{"formula": "K2Fe(SO4)2·2H2O", "sg": "P-1", "xc": "r2SCAN+U", "elastic constant (C24) [GPa]": -0.3, "elastic constant (C25) [GPa]": -2.6, "elastic constant (C26) [GPa]": -3.1, "elastic constant (C34) [GPa]": 6.1, "elastic constant (C35) [GPa]": -4.4, "elastic constant (C36) [GPa]": -8.1}
{"formula": "PdRhNb2", "sg": "P4/mmm", "xc": "r2SCAN", "interband ε2 (0.5 eV)": 45, "interband ε2 (0.75 eV)": 33, "interband ε2 (1 eV)": 32, "interband ε2 (1.25 eV)": 38, "interband ε2 (1.5 eV)": 46, "interband ε2 (2 eV)": 29}
{"formula": "InSr3O", "sg": "C2/c", "xc": "r2SCAN+rVV10", "remark": "metallic, and in good metals electrons carry most of the heat", "bulk over shear modulus": 2.34, "longitudinal sound speed [km/s]": 3.31, "transverse sound speed [km/s]": 1.73, "mean sound speed [km/s]": 1.93, "Debye temperature [K]": 182, "minimum lattice thermal conductivity [W/(m K)]": 0.37}
{"formula": "Al2InAg4", "sg": "P3m1", "xc": "r2SCAN", "electrons per atom (filled shells, Ag 4d)": 9.8, "band centre from the Fermi level (filled shells, Ag 4d) [eV]": -5.38, "electrons per atom (filled shells, In 5s)": 1.2, "band centre from the Fermi level (filled shells, In 5s) [eV]": -5.71, "electrons per atom (filled shells, In 5p)": 2.3, "band centre from the Fermi level (filled shells, In 5p) [eV]": -4.18}